DFT results

1. MgSnI6, sheet: DFT-PBE E_vac − E_CBM 5.37 eV